DFT results

r²SCAN predicts that the (100) surface plane of Nb2O4Rb (space group Amm2) has a γ_surf of 0.84 J/m².
r²SCAN gives BaO (space group I41md) a volume of 20.4 Å³ per atom.
r²SCAN gives HfMgN2 (space group P3m1) a bulk elastic modulus of 183 GPa.
r2SCAN+rVV10 predicts that As2Se3 (space group C2/m) has a calculated density of 5.31 g/cm3, a ΔE vs. competing phases of 14 meV per atom and a cohesive energy of 2.97 eV per atom. In the lab, As2Se3 (amorphous) shows a density of 4.62 g/cm³ (290 K). In the lab, As2Se3 (phase not stated) shows a cohesive energy of 2.93 eV per atom (heats of formation).
r²SCAN predicts that HfN5O4TaZn7 (space group Cc) has a ΔE_f of -1.18 eV per atom.
r2SCAN+U gives HfV3O9 (space group Cc) (remark: the magnetic order is undecided) a maximum magnetic moment on an individual atom of 0.58 Bohr magnetons, a magnetisation μ_0M of 0.05 T and a FM stabilisation energy against the most favourable competing order of 0.0 meV per magnetic atom.
r²SCAN gives Cs2SnO3 (space group Cmcm) a magnetic moment of 0.00 μB per atom.
HSE06 gives Cd2PSb3Sn2 (space group C2) a theoretical E_g of 0.35 eV.
r²SCAN gives Nb4Si3V (space group I4/mcm) a ΔE_f of -0.71 eV per atom.
BEEF-vdW gives Ca3Li3Pd2Rh (space group P-62m) a volume of 21.2 Å³ per atom.
r²SCAN predicts that Co2SnGe (space group P21/c) has a maximum magnetic moment on an individual atom of 1.14 Bohr magnetons, a magnetisation μ_0M of 0.00 T and a FM stabilisation energy against the most favourable competing order of -36 meV per magnetic atom.
r²SCAN predicts that Ba5Ir2O12 (space group R-3m) has a ΔE_f of -2.01 eV per atom.
r²SCAN gives NO5SiTm2Y (space group Cc) a volume of 12.6 Å³ per atom.
r²SCAN gives the (01-18) surface of HfZn (space group R-3m) a γ_surf of 1.94 J/m².
r²SCAN gives Hf2O5Zn (space group Cmcm) a calculated density of 7.81 g/cm3, a ΔE vs. competing phases of 84 meV per atom and a cohesive energy of 6.73 eV per atom.
r²SCAN predicts that Al3CaN5Si (space group P2_1) has a bulk elastic modulus of 187 GPa.
r2SCAN+rVV10 gives Ca2Sc2O5 (space group Pnma) a shear modulus of 58 GPa and a modulus of elasticity in tension of 149 GPa.
r2SCAN+rVV10 predicts that Hf9PbPdZn3 (space group Amm2) has a ΔE_f of -0.25 eV per atom.
r²SCAN predicts that the (130) surface plane of AgNi4O8 (space group I4/m) has a γ_surf of 0.99 J/m².
strained cells' stresses (r2SCAN+rVV10) gives AgAuO4Sc2 (space group P2/m) (temperature: 300, carriers: holes, doping: 19) an AMSET input longitudinal modulus of 204 GPa.
r²SCAN predicts that BeP4Zn (space group Pbca) has a magnetic moment of 0.00 μB per atom.
HSE06 predicts that Ga2MgO4 (space group P2/c) has a magnetic moment of 0.00 μB per atom.
the study of a defect in HSE06 (on r2SCAN's structures) predicts that Nb on Zr's site in Zr3SiO8 (space group I-42m) has a HSE06 acceptor ionisation energy of the defect, measured from the top of the valence band of 4.37 eV, a HSE06 depth of the defect's deepest level from the nearer band edge of 1.94 eV and a HSE06 donor transition level of the dopant below the conduction-band minimum of 1.94 eV.
r2SCAN, against HSE06's band edges gives the point defect H_i in B12C2LiNa (space group Imma) a donor level below the CBM of 1.81 eV, an acceptor ionisation energy (E_A − E_V) of 2.33 eV, a deepest defect level measured from the nearest band edge of 1.02 eV and a formation energy of interstitial H⁺ with the Fermi level at the valence band maximum (H2 gas reference) of -0.07 eV.
the study of adsorption in HSE06 (starting from r2SCAN+rVV10's structures) predicts that the (001) surface plane of AlAs3Ba3 (space group Cmce) has a DFT-HSE06 adsorption energy of atomic oxygen of 0.24 eV.
r2SCAN+rVV10 gives Be3HgI6 (space group R-3) a ΔE_f of -0.51 eV per atom.
PBEsol gives La2Ru2Tm3 (space group C2/c) a volume of 25.4 Å³ per atom.
r²SCAN gives EuSe2Th (space group R-3m) a volume of 26.9 Å³ per atom.
r2SCAN+rVV10 predicts that Be4PoSe3 (space group I-42m) has a calculated density of 5.31 g/cm3, a ΔE vs. competing phases of 48 meV per atom and a cohesive energy of 3.95 eV per atom.
r²SCAN predicts that the (110) surface plane of AlGaRu2 (space group Fm-3m) has a work function Φ of 4.74 eV.
r²SCAN predicts that HgO5Ti2 (space group Cmcm) has a volume of 12.7 Å³ per atom.
r2SCAN+D4 predicts that the (001) surface plane of ClScSe (space group Pmmn) has a γ_surf of 0.10 J/m².